Computed values

compound; space group; system; method; E_B of the lowest-lying direct exciton [eV]; lowest optically allowed excitonic transition energy [eV]; refractive index at 589 nm including excitonic effects
NaMgAsO4; I-4; at 20 GPa; HSE06+BSE; 1.006; 5.418; 1.740